Simulation summary

## alpha-tellurium dioxide (space group P4$_1$2$_1$2, tetragonal)
hybrid DFT (HSE06) results
net magnetic moment: 0.00 μB per atom